First-principles data

crystal	space group	method	result
triclinic C10H5F3N4S	P-1	HSE	calculated E_g^dir 3.27 eV; calculated band gap including spin-orbit coupling 3.18 eV
Cs2ZnPH	P21/m	r²SCAN+rVV10	EFG V_zz (H) 0.57 ×10²¹ V/m²; asymmetry parameter η of the H EFG tensor 0.14; modulus of the hydrogen nuclear quadrupole coupling e²Qq/h 0.039 MHz; highest NQR transition frequency for H 0.031 MHz
tetragonal Sn3AgPd12	P4/mmm	r²SCAN	occupation n_4d per Pd atom 9.4; normalized first moment of the occupied Pd 4d projected density of states about E_F -2.57 eV; occupation n_4d per Ag atom 9.8; normalized first moment of the occupied Ag 4d projected density of states about E_F -4.25 eV; occupation n_5s per Sn atom 1.4; normalized first moment of the occupied Sn 5s projected density of states about E_F -7.71 eV
tetragonal PdIr3La2Sb4	P-4m2	r²SCAN	E_f -0.82 eV atom⁻¹
Ir4PtIn5	P4/mmm	r²SCAN	unscreened plasma frequency 5.87 eV; √⟨v_F²⟩ 8.65 ×10⁵ m/s; product of electrical resistivity ρ and carrier mean free path λ 14.1 ×10⁻¹⁶ Ω m²; minimum plasma frequency 5.55 eV; maximum Drude plasma frequency 6.45 eV; resistivity–mean free path product along the best axis 12.4 ×10⁻¹⁶ Ω m²
monoclinic FeCdKCl5	C2/c	r²SCAN+U+rVV10	average volume per atom 26.8 Å3/atom
cubic SnBa3S4	Pm-3m	r²SCAN+rVV10	E_f -1.90 eV atom⁻¹
triclinic TiK3F6	P-1	r²SCAN+U	volume magnetization μ_0M 0.069 T